Simulation summary

We ran HSE06 on r2SCAN+rVV10 geometries on wurtzite-structure GaN containing 16.7 at.% calcium and 16.7 at.% hafnium relative to total cations ((0001) film at 0% biaxial strain, one quasi-random Ga32Ca8Hf8N48 cell) (remark: this method missed its lab check) and found that its calculated energy gap (counting any defect levels) is 2.46 eV.

When PH3 adsorbed on low-cristobalite SiO2(101) with a surface Si–CH3 density of 4.9 nm⁻² (coverage 0.61 per nm², intact) is calculated with HSE06-D3//r2SCAN+rVV10 (remark: not checked against measurements), the adsorption energy, defined as E(adsorbate/surface) − E(surface) − E(free adsorbate) is -0.23 eV.

We ran r2SCAN-D4//ωB97X-D3(BJ) on the gas-phase dissociative electron attachment e⁻ + InH2(NMe2) → InH(NMe2)⁻ + H (remark: not checked against measurements) and found that its thermodynamic threshold (T = 0 K) is 1.33 eV.

When monoclinic P21/c Hf0.5Zr0.5O2 with 18.8% cation-site Y doping and 4.69% of O sites vacant for charge compensation (stress-free, one quasi-random Hf13Zr13Y6O61 cell) is calculated with r2SCAN+rVV10, the ECN(O) is 3.3 and the mean bond distance of O to its bonded neighbours is 2.144 Å.

When a 4-atom Ir cluster on TiN(111) terminated by a complete O layer at the positions of the next N layer (lowest form found, unreacted with the surface) is calculated with r2SCAN+rVV10 (remark: this method missed its lab check; an idealized termination), the formation energy per atom relative to the bulk metal is 3.44 eV and the average binding energy per atom of the supported cluster, free-atom reference (positive = bound) is 4.13 eV.

When the gas-phase reaction [Ga(OSiMe3)3]2 → 2 Ga(OSiMe3)3 is calculated with PBE0-D3(BJ) (remark: not checked against measurements), the heat of dissociation at 298 K is 246.0 kJ mol⁻¹ and the ΔrS(298 K, 1 bar) is 242 J/(mol K).

We ran r2SCAN+rVV10 on the polar Pca2₁ phase of ZrO2 with 6.25 cat.% Ge ((111) film at -2% biaxial strain, one quasi-random Zr30Ge2O64 cell, single domain, axis 1 the long one and 3 along the polarization as counted from fluorite) (remark: not checked against measurements) and found that its piezoelectric charge constant d33,f of a clamped film, perpendicular to the film plane is -12.95 pm/V.

We ran RPBE on rescaled rev-vdW-DF2 geometries on substitutional Zn at a site 0.7 Å below the Ru(10-10) surface (remark: the same calculation in rev-vdW-DF2 missed its lab check on pure metals) and found that its substitution energy E_sub (Zn on the Ru site, elemental solid reference states) is -0.46 eV and its segregation energy E_seg with respect to the same type of site at a depth of 4.6 Å (negative if this site is favoured) is -0.93 eV.

When the O-site F dopant in amorphous InGaZnO (In/Ga/Zn = 3/2/1) (at an O site originally bonded to Zn at 2.01 Å, In at 2.04 Å, In at 2.10 Å) is calculated with r²SCAN (remark: a learned potential made the glass; not checked against measurements; one site in one model), the O vacancy filling energy relative to ½F2 (q = 0 empty, q = +1 filled, EF at the CBM, negative if exothermic) is -4.53 eV and the O vacancy filling energy relative to ½F2 (q = +2 empty, q = +1 filled, EF at the CBM, negative if exothermic) is -4.10 eV.

We ran rev-vdW-DF2 on Ni(CH2CHCH2)(ads) on (Al,Ni)-terminated NiAl(110) with preadsorbed Al (12.8 nm⁻²) (0.94 nm² cell) (remark: this method missed its lab check on clean surfaces; it binds differently on the clean surface) and found that its ΔE_ads relative to the clean surface (positive = weaker adsorption) is -1.40 eV.

We ran HSE06 on intact In–O bond near the amorphous HfO2/amorphous In3GaZn2O8 interface (2.3 Å into the amorphous In3GaZn2O8 from interface 1, total charge 0, reaction: among the atoms of In-O + HF, a step that breaks O-H and forms O-H) (remark: one path at one site in one model; not checked against measurements) and found that its ΔEIS vs. neutral site + HF(g) is -0.10 eV and its final-state energy relative to the isolated neutral site and gas-phase HF is 0.33 eV.

We ran HSE06 on r2SCAN geometries on an O atom (bonded to 3 Ga at 1.85 to 1.95 Å) in amorphous In-Ga-Zn oxide (In:Ga:Zn = 2:3:1) (defect-free, quenched sample 1) (remark: such values missed their lab check; a learned potential made the glass) and found that its ¹⁷O quadrupole coupling C_Q (eQV_zz/h) is 6.00 MHz.

When the gas-phase dissociative electron attachment e⁻ + GeMe3Et → GeMe3 + C2H5⁻ is calculated with r2SCAN-D4//ωB97X-D3(BJ) (remark: not checked against measurements), the thermodynamic threshold (T = 0 K) is 3.41 eV.

We ran r²SCAN on an O atom (bonded to 1 Ga and 3 Zn; to 1 Ga and 2 Zn without the defect; 3.09 Å from the defect) at interstitial H (charge -1; as H on metal; nearest metals Zn at 1.6 Å, Ga at 1.7 Å, Zn at 3.0 Å, Zn at 3.2 Å and Ga at 3.3 Å) in non-crystalline InGaZnO4 (remark: not checked against measurements; a learned potential made the glass; usually not the lowest form at this charge; without the cell's charged background, about 0.2 eV higher per unit of positive charge; with the core hole its sign may differ) and found that its initial-state contribution to the O 1s binding energy shift from the average over O atoms in the defect-free film is 0.29 eV and its initial-state O 1s core-level binding energy shift relative to the same atom in the defect-free structure is -0.09 eV.

We ran HSE06-D3(BJ)//r2SCAN+rVV10 on the reaction Li* + F* + NH3(g) → Li vacancy + LiF(NH3)(g) at a top Li atom (originally bonded to 5 F) on LiF(100) (1.18 nm² cell) (remark: not checked against measurements) and found that its ΔE_overall per atom removed is 3.32 eV.

When an In atom inserted into amorphous SiO2 (charge +3, Fermi level at mid-gap, mean over cells' lowest sites) is calculated with PBEsol on r2SCAN geometries (remark: not checked against measurements; a learned potential made the glass), the dissolution energy relative to bulk In is 6.61 eV and the incorporation energy relative to an isolated In atom is 3.88 eV.